First-principles data

With transition-state theory on rev-vdW-DF2//r²SCAN+rVV10, we obtain for the reaction [CH3O3S]* + MoO2Cl2 → Cl* + [CH3O3S]MoO2Cl at a full inhibitor layer of methanesulfonic acid (bound by MeSO3H + OH* → CH3SO3* + H2O; 3.4 per nm²), less one molecule per cell, on amorphous SiO₂ surface bearing 4.1 OH groups per nm² (surface cell area 1.45 nm², p = 10 Pa) (remark: not checked against measurements; one patch of a glass that a learned potential made; the slab has a lower form; with estimated vibrations) a log10 of net reaction events per site per second at 250 °C, disregarding competing reactions of -10.3, a log10 of net reaction events per site per second at 400 °C, disregarding competing reactions of -8.2 and a log10 of net reaction events per site per second at 550 °C, disregarding competing reactions of -6.9.